DFT results

Task: estimate the r2SCAN on r2SCAN+rVV10 geometries result for a surface Cu atom (bonded to 9 Cu, and to Mo of the adsorbate; level with the adsorbate-free surface's top heavy atom) beside the adsorbed product of the step MoCl4* → MoCl3* + Cl* (earlier: MoCl5 dissociates at its bond to Cl) on clean (111) surface of copper (coverage 1.14 per nm²) (remark: the product may have lower forms).
Answer: Bader effective charge of copper in the ground state -0.03 e and Q_Bader of Cu (final state, incl. core-hole charge) 0.46 e